compound & case & functional & remark & Bader charge of Ti (ground state) [e] & Bader charge of Ti (with the core hole, counting its charge) [e] \\
\hline
bare C54-TiSi2(001) & surface Ti atom (bonded to 8 Si, and to Cl of the adsorbate; 0.1 Å above the adsorbate-free surface's top heavy atom) beside intact adsorbed HfCl4, coverage 0.64 per nm² & r2SCAN on r2SCAN+rVV10 geometries & the thin slab distorts; the surface is metastable, as it has a lower form; partly dissociated, with a bond stretched by over 18% & 1.33 & 0.93 \\